compound; symmetry; system; method; remark; result
ZrO2 (polar orthorhombic, No. 29) doped with Mg and W on 6.25% and 6.25% of the cation sites respectively; -; stress-free, one quasi-random Zr28Mg2W2O64 cell, single domain, axis 1 the long one and 3 along the polarization as counted from fluorite; LDA; not checked against measurements; "e33 -1.82 C m⁻²; e31 -1.56 C m⁻²; e32 -1.68 C m⁻²; e15 -0.22 C m⁻²; e24 0.79 C m⁻²"
silicon (100)-(2×1) surface with one OH group and one hydrogen atom per dimer and the groups lined up on one side of the row; -; band of the Si-O stretch of OH bonded to Si (2 modes per cell) at the reacting site before the step O-H* + MoO2Cl2 → O-MoO2Cl* + HCl, 1.2 nm² cell; r²SCAN+rVV10; -; "ω_harm (intensity-weighted mean) 818 cm-1; harmonic wavenumber ν̃ of the deuterated analogue (D instead of H) 827 cm-1"
amorphous In-Ga-Zn oxide (In:Ga:Zn = 1:4:1); -; "Ga atom (bonded to 4 O; 3.13 Å from the defect) at an O vacancy holding two H (charge 0; as two H on metals; the missing O was bonded to 3 Ga and 1 Zn; nearest metals Ga at 1.7 Å, Ga at 2.0 Å, Ga at 2.4 Å, Zn at 2.7 Å and Ga at 3.5 Å)"; HSE06 on r²SCAN geometries; "such values missed their lab check; a learned potential made the glass"; ⁷¹Ga QCC (C_Q) 9.2 MHz
amorphous In-Ga-Zn oxide (In:Ga:Zn = 1:3:2); -; "O atom (bonded to 1 In, 1 Ga and 2 Zn; 3.89 Å from the defect) at interstitial H (charge +1; as a hydroxyl; nearest metals Zn at 2.5 Å, Zn at 2.5 Å, In at 2.6 Å, In at 2.7 Å and In at 2.8 Å)"; LAK on r²SCAN geometries; "such values missed their lab check; a learned potential made the glass"; ¹⁷O quadrupolar coupling constant C_Q 4.04 MHz
adatom of phosphorus on the (100)-oriented rhodium surface; -; 1.7 P atoms/nm², most stable site; RPBE on rescaled rev-vdW-DF2 geometries; the same calculation in rev-vdW-DF2 missed its lab check on pure metals; energy change on dissociating gaseous PH3 into one P adatom and 3/2 H2(g) (negative if energy is released) -2.50 eV
4H-silicon carbide; -; Al_Si-N_C associate, 4H polytype, charge 0, on the Si site with 4 C at 1.88 to 1.89 Å and the C site with 4 Si at 1.88 to 1.90 Å, atom: Al with 3 C at 1.96 to 1.97 Å and 1 N at 2.00 Å, part of the defect; HSE06 ΔSCF on r²SCAN geometries; such values missed their lab check, which had only other elements; Al 2p binding energy minus that of aluminum substituting for silicon in charge state -1 1.09 eV
amorphous Si3N4 surface terminated with 4.3 NH2 and 4.3 NH per nm²; -; etch step (*N)3Si(NH2) + HF(g) → (*N)3SiF + NH3(g) (HF replacing NH2, with a neighbouring group of the surface as the proton's relay), at the Si that starts bonded to N at 1.72, N at 1.75, N at 1.77 and N at 1.77 Å, whose 1.72 Å bond breaks, 1.16 nm² cell; rev-vdW-DF2//r²SCAN+rVV10; "r2SCAN+rVV10 missed its lab check on barriers; its edge-sharing tetrahedra may be unusually reactive; one patch of a glass that a learned potential made; one site of one small amorphous model; the surface is metastable, as it has a lower form"; "intrinsic activation barrier (referenced to the adsorbed reactants) 1.21 eV; ΔE‡ measured from the separated reactants 0.24 eV; E(TS) − E(adsorbed products) 1.43 eV; overall activation energy (maximum energy rise from any state to any later state, desorption included) 1.21 eV"
α-cristobalite SiO2(101) terminated by 4.9 non-geminal single silanol groups per nm²; -; "reaction O-Mn(C5H5)* + H2O + H2O → O-Mn(OH)* + CpH + H2O (co-reactant's ligand exchange; following O-H* + MnCp2 → O-Mn(C5H5)* + CpH; the grafted Mn is bonded to one O and one OH of the surface), 1.63 nm² cell"; RPBE//r²SCAN+rVV10; "not checked against measurements; the reference surface isn't in its lowest form; the reference surface relaxed to a lower form"; E_ads of both co-adsorbed molecules before reaction (negative if bound) -0.77 eV
Ru; Fm-3m; in compression along [100], other stresses relaxed; RPBE; -; "compressive Cauchy stress at a compressive strain of 0.8% 2.48 GPa; compressive Cauchy stress at a compressive strain of 2% 6.27 GPa; compressive Cauchy stress at a compressive strain of 4% 13.3 GPa; compressive Cauchy stress at a compressive strain of 6% 21.2 GPa; compressive Cauchy stress at a compressive strain of 8% 29.3 GPa"
amorphous multicomponent oxide with In, Ga and Zn cations in a mole ratio of 1:1:2; -; "O atom (neighbours Ga at 1.94 Å (which has 4 O), In at 2.10 Å (5 O), In at 2.16 Å (6 O); 1.68 Å from the defect) at an O vacancy (charge +2; the missing O was bonded to 4 In; nearest metals In at 2.3 Å, In at 2.4 Å, In at 2.4 Å, Zn at 2.8 Å and In at 3.3 Å), 1 eV broadening, energy scale calibrated to ZnO's measured peak"; LAK with a full core hole on r²SCAN geometries; "not checked against measurements; a learned potential made the glass; includes a lasting rearrangement of the glass"; "O K-edge absorption cross section at the 1st of 4 peaks 0.89 Mb; O K-edge XAS peak cross-section (peak 2 of 4) 0.77 Mb; oxygen K-edge X-ray absorption cross section at peak 3 of 4 0.50 Mb; photoabsorption cross-section σ at O K-edge peak 4 of 4 0.42 Mb"
gallium-doped ZrO2, antipolar orthorhombic phase (Pbca), 12.5% of cation sites doped, 3.12% of oxygen sites vacant as compensation; -; clamped to the polar phase's (111) plane at +2% biaxial strain, in its own lowest orientation, one quasi-random Zr28Ga4O62 cell; PBEsol; "not checked against measurements; the polar phase is strongly distorted"; total energy difference with respect to the Pca2_1 ferroelectric film 47.3 meV per formula unit
indium zinc oxide (amorphous, 1 In per 3 Zn); -; "In atom (bonded to 6 O; 3.16 Å from the defect) at an O vacancy with one H 3.5 Å away (charge -1; as H on metal; the missing O was bonded to 1 In and 3 Zn; the metals nearest to the vacant site are Zn at 1.5 Å, Zn at 2.0 Å, Zn at 2.1 Å, In at 2.1 Å and In at 3.5 Å)"; LAK on r²SCAN geometries; "such values missed their lab check, which had only other elements; a learned potential made the glass; it may ionize in a larger cell; metals trap two of the electrons, and in HSE06 such forms are almost never as stable as charge +1"; ¹¹⁵In NMR quadrupolar coupling parameter C_Q -337 MHz
indium gallium zinc oxide (ZnInGaO4); No. 160; Sc_Zn, ordered model, charge +1, no free-carrier scattering, 1e20 defects/cm³; HSE06 (partly with r²SCAN force constants) + T-matrix and Boltzmann transport; "the same calculation in r2SCAN missed its lab check on dopants that give free carriers; the defect's scattering is probably a little low; the real, disordered material conducts heat much less well"; c-axis lattice thermal conductivity κL at 300 K 17.3 W/(m K)
gallium zinc oxide (amorphous, 1 Ga per 1 Zn); -; "Zn atom (bonded to 4 O; to 5 O without the defect; 2.06 Å from the defect) at an O vacancy (charge +2; the missing O was bonded to 2 Ga and 1 Zn; nearest metals Zn at 2.1 Å, Ga at 2.1 Å, Ga at 2.5 Å, Ga at 3.1 Å and Ga at 3.7 Å)"; HSE06 on r²SCAN geometries; "such values missed their lab check; a learned potential made the glass; includes a lasting rearrangement of the glass"; ⁶⁷Zn C_Q 19.5 MHz
aminated monoclinic HfO2(001), with 3.8 bridging NH2 and 3.8 bridging OH per nm²; -; "C atom (bonded to O and 2 C; one of 2 alike) of intact adsorbed acetylacetone (enol), coverage 0.95 per nm²"; r²SCAN ΔSCF on r²SCAN+rVV10 geometries; "not checked against measurements; the surface is metastable, as it has a lower form; at best metastable, as a reacted form is lower"; initial-state part of the C 1s shift (relative to C bonded to O and 2 C in gaseous Hacac, C-O 1.25 Å, C-C 1.43 to 1.50 Å) 0.90 eV
polar orthorhombic Hf0.5Zr0.5O2 (space group 29) with a cation-site Sn fraction of 6.25%; -; (111) film at 0% biaxial strain, one quasi-random Hf15Zr15Sn2O64 cell; r²SCAN+rVV10; -; mean polar displacement of the anions from their fluorite sites 0.280 Å
tungsten carbide (WC); No. 187; Rh_C; optB86b-vdW on r²SCAN geometries; not checked against measurements; defect formation energy of dissolved Rh, carbon chemical potential from diamond, Rh from its bulk 7.41 eV
clean bixbyite-type In2O3(111); -; etch step CH2F2(g) → CH2F (on 1 O) + F (on 2 In) (CH2F2 breaking its C-F bond), 1.78 nm² cell; HSE06-D3(BJ)//r²SCAN+rVV10; -; "calculated gap between the highest occupied and lowest unoccupied levels of the thin slab before reaction, including surface states 2.35 eV; E_HOMO − E_vac of the slab before reaction -7.22 eV; pre-reaction lowest unoccupied energy level of the slab with respect to vacuum -4.87 eV; calculated thin-slab bandgap (transition state, surface states included) 2.37 eV; calculated electronic band gap of the product-adsorbed thin slab, with surface states included 2.38 eV"
α-Al2O3(0001) surface without adsorbates; -; "gain peak (mostly the umbrella of CH3 bonded to Si; the higher in wavenumber of 2 such) in the infrared difference spectrum (after less before, reacting groups only, field normal to the surface, 20 cm-1 line width) of the step SiMe3Cl → SiMe3* + Cl*, 1.4 nm² cell"; r²SCAN+rVV10; "not checked against measurements; other bonds also changed, which the equation doesn't show; the product may have lower forms"; height-matched single-line IR intensity gained per simulation cell 11 km/mol
AlI3* + NiCl2* → AlClI3* + NiCl* on NiAl(100) (Al termination); -; -; optB88-vdW//rev-vdW-DF2; "this method puts whole depositions too far uphill; an adsorbate has partly split"; surface reaction energy ΔE, each adsorbate in its own cell -0.24 eV
gaseous FeMe; -; name: methyliron; binary-encounter-Bethe (BEB) theory on G0W0 levels//ωB97X-D3(BJ); not checked against measurements; "total ionisation cross section σ_ion for 8 eV electrons 0.158 Å²; total ionisation cross section σ_ion for 10 eV electrons 0.540 Å²; total ionisation cross section σ_ion for 12 eV electrons 1.12 Å²; total ionisation cross section σ_ion for 15 eV electrons 2.14 Å²; total ionisation cross section σ_ion for 20 eV electrons 3.80 Å²; total ionisation cross section σ_ion for 30 eV electrons 5.97 Å²"
cobalt (Co); No. 225; in tension along [100], other stresses relaxed; PBEsol; -; "lateral strain ε_lat parallel to [010] at 1% axial extension -0.4 %; lateral strain ε_lat parallel to [010] at 2.5% axial extension -0.9 %; lateral strain ε_lat parallel to [010] at 5% axial extension -1.6 %; lateral strain ε_lat parallel to [010] at 7.5% axial extension -2.3 %; lateral strain ε_lat parallel to [010] at 10% axial extension -2.9 %; lateral strain ε_lat parallel to [010] at 12.5% axial extension -3.4 %"
Ge(110) surface with each topmost Ge atom bonded to one H atom; -; etch step (*Ge)(*GeH)2Ge• + FNO(g) → (*Ge)(*GeH)2GeF + NO(g) (the dangling bond taking F from FNO), 1.36 nm² cell; rev-vdW-DF2//r²SCAN+rVV10; not checked against measurements; "E(separated products) − E(separated reactants) -1.65 eV; reaction energy from separated reactants to adsorbed products -1.78 eV; E_des of the gaseous product 0.12 eV"
tetragonal (P42/nmc) ZrO2 with Sr on 3.12% of the cation sites, compensating vacancies on 1.56% of the O sites and uncompensated vacancies on 1.56% of the O sites; -; stress-free, one quasi-random Zr31SrO62 cell; LDA; not checked against measurements; "shortest pseudocubic lattice parameter 5.049 Å; intermediate edge length of the pseudocubic cell 5.049 Å; longest pseudocubic lattice constant 5.107 Å"
zinc-blende Si0.5Ge0.5; -; Sb_Si-Va_Si associate, an ordered alloy, net spin 0 μB at charge +1 and 1 μB at charge 0; DD-r²SCAN; "the same atoms are lower as another defect; the spin is unsure; from an extrapolated curve; such barriers missed their lab check, and real ones can be far lower"; electron capture barrier Eb (classical, CCD, initial charge state q = +1) 1.40 eV
bare Al(111); -; ordered monolayer of the carboxylic acid C19H38O2 (R-COOH → RCOO* + ½ H2, R = octadecyl), 4.84 molecules per nm², 1 per cell; rev-vdW-DF2; "not checked against measurements; a thicker slab binds a little more weakly"; "energy of reaction per attached molecule starting from the unfunctionalised substrate and the gas (negative if downhill) -3.16 eV; area-normalized reaction energy with respect to the uncoated substrate and the vapor (negative values favorable) -15.3 eV/nm²"
amorphous In-Ga-Zn oxide (In:Ga:Zn = 4:1:1); -; "Zn atom (bonded to 4 O; 3.94 Å from the defect) at an O vacancy (charge 0; the missing O was bonded to 2 In and 1 Ga; nearest metals Ga at 1.6 Å, In at 1.8 Å, In at 2.5 Å, In at 3.3 Å and In at 3.5 Å)"; r²SCAN; "not checked against measurements; a learned potential made the glass; with the core hole its sign may differ"; "initial-state chemical shift of the Zn 1s binding energy from its mean in the defect-free film -0.13 eV; ΔEB(Zn 1s, initial state) with respect to the same site in the defect-free cell -0.03 eV"
hexagonal indium nitride; -; Pt_In; r²SCAN with HSE06 band edges; "a lower state may be missing; a further charge may be stable; this method missed its lab check"; maximum stable charge state, q_max 3 e
the product complex of the gas-phase ligand exchange TiH2CpCl + SiH4 → TiH3Cp + SiH3Cl; -; singlet; ωB97M-V//ωB97X-D3(BJ); not checked against measurements; relative enthalpy at 298 K (vs. separated reactants) 63.1 kJ/mol
ordered Ga0.5Al0.5Sb; No. 115; Ta_i, an ordered alloy; r²SCAN+rVV10 with HSE06 band edges; "a lower state may be missing; such peaks were too low in GaN"; vertical emission energy for radiative electron capture by the +2 state 0.51 eV
the reaction SiCl2OH* → SiClOH* + Cl* on Si-terminated Mo5Si3(110); -; -; rev-vdW-DF2; this method missed its lab check; forward activation barrier from the adsorbed reactant 0.51 eV
O vacancy decorated with 2 H atoms near the (001) interface of monoclinic HfO2 on amorphous SiO2; -; 0.2 Å into the monoclinic HfO2 from interface 1; r²SCAN; "one site in one model; shallow levels aren't counted; the passivant doesn't stay bonded at the defect; the defect moves or rebonds away from this site; a nearby site is lower; a lower state of another sort isn't counted; includes a wider rearrangement of the stack"; "stable charge state with the Fermi level at the VBM of monoclinic HfO2 4 e; stable charge state at EF = E_CBM of monoclinic HfO2 -2 e"